Computed values

crystal  functional  remark  result
individual Co ad-atom on Co(0001) whose topmost layer has one in four atoms replaced by Si  transition-state theory on r²SCAN+rVV10 with RPBE's prefactor  not checked against measurements; the added element's arrangement is assumed; only a scale, as the barrier is under 3 kT  rate per path of hopping in the easiest direction (250 °C) 1.6e+11 s⁻¹; rate per path of hopping in the easiest direction (400 °C) 3.1e+11 s⁻¹
single Co adatom on a monolayer of Co adopting the in-plane lattice of Cu(100)  transition-state theory on r²SCAN+rVV10 with PBEsol's prefactor  not checked against measurements; the added element's arrangement is assumed  rate per path of hopping in the easiest direction (25 °C) 2.6 s⁻¹; rate per path of hopping in the easiest direction (100 °C) 700 s⁻¹; rate per path of hopping in the easiest direction (250 °C) 410000 s⁻¹; rate per path of hopping in the easiest direction (400 °C) 1.4e+07 s⁻¹